{"compound": "bare Cu(100) surface", "system": "recoil ejection of Cu from the surface, kick 25° from the outward normal at a random open azimuth to the outermost Cu, which has 8 Cu–Cu bonds to the surface, 1.01 nm² cell at 0 K", "method": "r2SCAN molecular dynamics", "remark": "not checked against measurements", "estimated asymptotic outward kinetic energy of Cu for an initial recoil energy of 7.349 eV [eV]": 0.77}